At the PBE0-D3(BJ)//ωB97X-D3(BJ) level, gaseous MoCl2(CO)3 (name: tricarbonyldichloromolybdenum) (remark: a ground state's spin is unsure) shows a ΔE_elec(triplet − singlet) of 0.07 eV.
At the RPBE//rev-vdW-DF2 level, the reaction CH3CH2OH* → CH3CHOH* + H* on Rh(111) shows an activation energy (E_a) relative to the adsorbed reactant state of 0.73 eV and an energy of the activated complex relative to the reactant in the gas phase of 0.78 eV.
According to rev-vdW-DF2//r²SCAN+rVV10, an inhibitor layer of ethanol (bound by EtOH + OH* → C2H5O* + H2O) on amorphous Al2O3 with 7.2 OH/nm² (supercell area of 1.11 nm²) (remark: r2SCAN+rVV10 missed its lab check on layers' densities and losses; one patch of a glass that a learned potential made; the slab has a lower form) has a number of molecules per unit area at saturation (until sites run out or further molecules gain over 0.6 eV less than the first) of 5.4 molecules per nm².
According to ωB97M-V//ωB97X-D3(BJ), gaseous ZnCl(NC4H8) (name: chloro(pyrrolidino)zinc) has a zinc 4s content of the orbital containing the added electron in the relaxed negative ion of 52 %, a chlorine 3p content of the orbital containing the added electron in the relaxed negative ion of 9 %, a nitrogen 2p content of the orbital containing the added electron in the relaxed negative ion of 8 %, a contribution from outside the free atoms' occupied shells to the extra electron's orbital in the optimised anion of 23 % and a root-mean-square radius of the excess electron's orbital at the optimized anion geometry of 2.1 angstrom.
At the HSE06 hybrid DFT level, nitrogen in an interstitial position in monoclinic hafnium dioxide (charge 0, spin 1/2, about C1 symmetry, nucleus: O with 3 Hf at 2.04 to 2.11 Å, 3.18 Å from the atom with the most spin) (remark: the sign means little, as η is near 1) shows a ¹⁷O quadrupolar coupling constant C_Q of 1.05 MHz and an EFG asymmetry (V_xx − V_yy)/V_zz of 0.99.
According to harmonic transition-state theory on r²SCAN+rVV10//rev-vdW-DF2, Ti(NH2)I4(ads) → Ti(NH2)I3(ads) + I(ads) on TiN(100) with mixed N/Ti termination (remark: the same calculation in rev-vdW-DF2 missed its lab check on barriers) has a log10 of the forward rate coefficient in s⁻¹ at 200 °C of 9.4, a log10 of the forward rate coefficient in s⁻¹ at 300 °C of 10.0, a log10 of the forward rate coefficient in s⁻¹ at 400 °C of 10.3 and a log₁₀(k_−1/s⁻¹), reverse step, per site with θ = 1 for each reacting adsorbate, T = 300 °C of -0.8.
According to transition-state theory on rev-vdW-DF2//r²SCAN+rVV10, the reaction [C5HF6O2]* + Ru(EtCp)2 → EtCp* + [C5HF6O2]Ru(EtCp)* (Ru(EtCp)2 = bis(ethylcyclopentadienyl)ruthenium) at a full inhibitor layer of hexafluoroacetylacetone (enol) (bound by Hhfac → C5HO2F6* + ½ H2; 2.7 per nm²) on clean (111) surface of copper (1.48 nm² slab cell, gas phase at 10 Pa) (remark: not checked against measurements; from a constrained structure, not a true saddle; the final products' energy is unknown; with estimated vibrations) has a log10 of the net rate per site in s⁻¹ at 150 °C, ignoring competing reactions of -40.9, a log10 of the net rate per site in s⁻¹ at 250 °C, ignoring competing reactions of -33.2 and a log10 of the net rate per site in s⁻¹ at 350 °C, ignoring competing reactions of -27.9.
According to PBEsol on r²SCAN+rVV10 geometries, Ruddlesden-Popper Ba3Ti2O7 ((001) film at 0% biaxial strain, space group Fmm2, the ideal Ruddlesden-Popper cell's axes a ≤ b) (remark: this method missed its lab check) has an optical dielectric constant along the a axis of 5.49, a high-frequency dielectric constant along b of 5.49 and a c-axis electronic dielectric constant of 5.40.
According to BEEF-vdW on rescaled rev-vdW-DF2 geometries, substitutional P at a site 4.6 Å below the Nb(110) surface (remark: the same calculation in rev-vdW-DF2 missed its lab check on pure metals) has a substitutional impurity formation energy (μ_P set by gaseous PH3 minus 3/2 H2, μ_Nb by bulk solid Nb) of -1.24 eV.
According to r²SCAN + defect scattering theory, off-center Rh_Sc in cubic scandium trialuminide (Pm-3m, cubic) (remark: not checked against measurements) has a dρ_0/dc (c → 0) of 27.7 μΩ cm per at.%.
According to RPBE//rev-vdW-DF2, the ring-opening step cyclo[CCCHCHCH]* -> CCHCHCHC* on the Mo(110) surface has an activation energy (E_a) relative to the adsorbed reactant state of 0.86 eV.
According to harmonic transition-state theory on rev-vdW-DF2, SiH3SiH* dissociation to SiH3* + SiH* on NbSi2(10-12)-Si (remark: this method missed its lab check on barriers) has a log10 of the forward rate coefficient in s⁻¹ at 200 °C of 7.0, a log10 of the forward rate coefficient in s⁻¹ at 300 °C of 8.0, a log10 of the forward rate coefficient in s⁻¹ at 400 °C of 8.7 and a log₁₀(k_−1/s⁻¹), reverse step, per site with θ = 1 for each reacting adsorbate, T = 300 °C of 4.9.
At the LAK on r²SCAN geometries level, a Ga atom (neighbours O at 1.80, 1.89 and 1.90 Å; H at 1.58 Å; nearest metal In at 3.05 Å; 1.58 Å from the defect) at an O vacancy holding one H (charge +1; as H on metal; the missing O was bonded to 1 In, 2 Ga and 1 Zn; nearest metals Ga at 1.7 Å, In at 2.5 Å, Ga at 2.6 Å, Zn at 2.7 Å and Ga at 3.4 Å) in amorphous InGaZnO4 of low density (5.53 g/cm³) (remark: such values missed their lab check; a learned potential made the glass) shows a ⁷¹Ga QCC (C_Q) of -25.6 MHz and an electric-field-gradient (EFG) asymmetry η of 0.31.
At the DD-PBE0 level, N on O's site in amorphous Ga-Zn oxide (Ga:Zn = 2:1) (at an O site originally bonded to Ga at 1.84 Å, Ga at 1.86 Å, Ga at 1.87 Å) (remark: a learned potential made the glass; not checked against measurements, and a related check on crystals missed; one site in one model) shows a trap depth E_c − E_t (+1/−1) of 2.20 eV and a trap level E_t − E_v (+1/−1) of 2.46 eV.
At the DD-RSH-CAM level, a substitutional yttrium impurity at the zirconium site in orthorhombic HZO (Cmmm, orthorhombic) (remark: a lower state may be missing; this method missed its lab check) shows a trap level E_t − E_v (0/−1) of 1.31 eV and a trap depth E_c − E_t (0/−1) of 5.15 eV.
At the RPBE on rescaled r²SCAN geometries level, a free-standing 0.2 nm thick (110) film of NiAl (Pm-3m) (1 atomic layer) (remark: not checked against measurements) shows a per-atom excess energy E_exc vs. bulk (0 K) of 1.102 eV atom⁻¹ and a (E − E_bulk)/A at 0 K (A the nominal surface area) of 1.47 J/m2.
At the r2SCAN meta-GGA level, RhSi (MnP-type) (010) plane, no roughness or adsorbates (smallest surface unit cell) (remark: not checked against measurements) shows an interband reflection probability of electrons of 0.30.
According to HSE06 (partly with r²SCAN force constants) + T-matrix, a substitutional cobalt impurity at the carbon site in zinc-blende silicon carbide (+1 charge state, Co relaxes to an interstitial-like position next to the vacated site) (remark: not checked against measurements; the defect's scattering is probably a little low; a weak resonance can come from the cell's size; from a small supercell, whose images affect the defect strongly; rough, as a distortion around the defect is nearly unstable) has a resonant frequency of phonon–defect scattering of 2.8 THz.
At the HSE06 hybrid DFT level, a substitutional arsenic impurity at the oxygen site in zinc(II) oxide (most stable geometry for each charge state) (remark: not checked against measurements) shows a (+1/0) charge transition level above the VBM at -1.5% hydrostatic volume change of 1.351 eV, a (+1/0) charge transition level above the VBM at +1.5% hydrostatic volume change of 1.384 eV, a CTL (+1/0) referenced to the valence band edge, +2% in-plane biaxial strain on (001) of 1.406 eV, a Fermi level above E_V at which the stable charge state changes between +1 and 0, for the lowest-energy defect orientation at -1% strain under uniaxial stress along [100] of 1.322 eV and a Fermi level above E_V at which the stable charge state changes between +1 and 0, for the lowest-energy defect orientation at +1% strain under uniaxial stress along [100] of 1.376 eV.
According to CCSD(T)//ωB97X-D3(BJ), the gas-phase ion-pair formation e⁻ + POI → PO⁺ + I⁻ + e⁻ (remark: not checked against measurements) has a minimum energy thermochemically required for the reaction at 0 K of 7.66 eV.
According to ωB97M-V//r²SCAN+rVV10, HCl adsorbed on GaN(0001), with H on three in four of the top Ga atoms (coverage 0.95 per nm², reacted: split into Cl (on Ga) and H2 (with H from the surface, unbound), 1 Cl-H bond opened) (remark: not checked against measurements; the slab has an unscreened polarization field; other products may be lower) has an E_ads for reactive adsorption from the gas phase (negative if exothermic) of -1.45 eV.
According to PBEsol on r²SCAN geometries, migration of the cobalt interstitial in tetragonal tungsten disilicide (I4/mmm, tetragonal) (remark: not checked against measurements) has a migration energy along [001] of 3.89 eV and an upper bound on the 3D migration barrier of 3.89 eV.
At the RPBE ΔSCF on r²SCAN+rVV10 geometries level, a surface N atom (bonded to 4 Ta, and to C of the adsorbate; 0.5 Å above the adsorbate-free surface's top heavy atom) beside reacted hexafluorobutadiene (split into C4F2 (on N and Ta) and 4 × F (on Ta)) on bare, distorted (100) surface of cubic TaN (areal coverage of 0.65 per square nanometer) (remark: its lab check passed, but had no case like this; the thin slab distorts; the surface is metastable, as it has a lower form; the slab is probably too thin, so it may be 0.4 eV off; other products may be lower) shows a N 1s binding energy (referenced to the Fermi level, calibrated to one measured line) of 398.41 eV and a XPS chemical shift of N 1s from the substrate component of -0.04 eV.
At the CCSD(T)//ωB97X-D3(BJ) level, the gas-phase electron-impact dissociative ionization ZrClI + e⁻ → I⁺ + ZrCl + 2e⁻ (remark: not checked against measurements; includes a large, rough spin-orbit shift; a ground state's spin is unsure) shows a minimum energy thermochemically required for the reaction at 0 K of 14.22 eV.
At the LC-ωPBE level, near-interface trivalent silicon (two N back bonds, one O back bond), Si4O5N2 on Si(001) (1.9 Å into the amorphous Si4O5N2 from interface 1, total charge 0, reaction: Si• + NH3 → Si-NH2 + H) (remark: one path at one site in one model; the bonds that change differ from those named; the released atom ends up bonded, not free; not checked against measurements) shows a reverse reaction barrier of 1.56 eV.
According to RPA@PBEsol//r²SCAN+rVV10, the reaction NH2(surface) + HCl(g) → Cl(surface) + NH3(g) on AlN(10-10), with one NH2 on each top Al and one H on each top N, after replacing 4.3 NH2 per nm² by Cl (cell area 0.93 nm²) (remark: not checked against measurements) has a mean reaction energy between zero coverage and this coverage of -0.98 eV.
At the r²SCAN+rVV10//rev-vdW-DF2 level, Hf(HCl)NCl2* formation from Hf(NH)Cl3* on Hf/N-terminated HfN(100) (remark: this method puts whole depositions too far uphill) shows a reaction energy with each species adsorbed separately of 3.34 eV.
According to r2SCAN meta-GGA, an O atom (bonded to 2 In; 3.81 Å from the defect) at an O vacancy (charge 0; the missing O was bonded to 3 In; nearest metals In at 1.8 Å, In at 2.0 Å, In at 2.0 Å, Ga at 3.2 Å and In at 3.6 Å) in a-InGaO (In:Ga = 1:1) (remark: such values missed their lab check; a learned potential made the glass) has a ¹⁷O C_Q of 5.80 MHz and an electric-field-gradient (EFG) asymmetry η of 0.66.
According to optB88-vdW//r²SCAN+rVV10, the reaction O-[C3H9Si]* + MoO2Cl2 → O-MoOCl2(O[C3H9Si])* at a full inhibitor layer of (dimethylamino)trimethylsilane (bound by SiMe3(NMe2) + H* → SiC3H9* + C2H7N; 2.7 per nm²) on amorphous MoO3, OH coverage 4.1 nm⁻² (native MoOx model) (supercell area of 1.46 nm²) (remark: not checked against measurements; one patch of a glass that a learned potential made) has a final-state energy with products adsorbed, relative to reactants at infinite separation of -0.36 eV.
According to ωB97M-V/SMD//B3LYP-D4 with no outer waters, the aqueous species NbO(O2)(OH)2(H2O)2⁻ (distorted pentagonal bipyramidal, singlet, ligand bound by 2 O; ligand, in any protonation state: peroxide) has an IAO-derived charge on the niobium atom of 1.73 e, an IAO charge on the O2 ligand of -1.06 e, an average net charge per water ligand from IAO population analysis of 0.12 e, a mean IAO fragment charge per hydroxido ligand of -0.56 e, an O(oxo) IAO charge of -0.80 e and a highest IAO charge on any H atom of 0.430 e.
At the DD-PBE0 on r²SCAN geometries level, Mg interstitial in a-Al2O3 (defect charge +2, E_F at mid-gap, mean over cells (lowest-energy site in each)) (remark: not checked against measurements; a learned potential made the glass) shows a dissolution energy with respect to a free Mg atom of -4.54 eV.
According to transition-state theory on HSE06-D3(BJ)//r²SCAN+rVV10, the reaction O-H* + HfCl4 → O-HfCl3* + HCl at a full inhibitor layer of (dimethylamino)trimethylsilane (bound by SiMe3(NMe2) + H* → SiC3H9* + C2H7N; 3.4 per nm²), less one molecule per cell, on amorphous TiO2 with 4.1 OH/nm² (1.46 nm² slab cell, gas phase at 10 Pa) (remark: not checked against measurements; one patch of a glass that a learned potential made; with estimated vibrations) has an Arrhenius activation energy at 250 °C, relative to the adsorbed state of 0.97 eV, a common logarithm of the forward reaction rate coefficient (per second, from the adsorbed state) at 250 °C of 3.8, a log10(k_−1/s⁻¹) for the reverse step at 250 °C of 9.6 and a log10 of the reactive uptake coefficient at 250 °C of 0.0.